formula; space group; functional; result; lab value
farringtonite Mg3(PO4)2; P21/c, no. 14; r2SCAN+U, scaled to measurement; photoluminescence (PL) emission energy of divalent manganese from r2SCAN with a Hubbard U correction 1.97 eV; -
(20-23)-oriented delta′-NbN surface; P63/mmc, no. 194; r2SCAN meta-GGA; WF 3.48 eV; NbN (phase not stated): work function 3.92 eV
GaSnTaO6; P42nm, no. 102; r2SCAN0; magnetic moment 0.00 μB/atom; -
(120)-oriented ordered In0.5Al0.5N surface; Pna21, no. 33; r2SCAN meta-GGA; surface energy 1.87 J/m²; -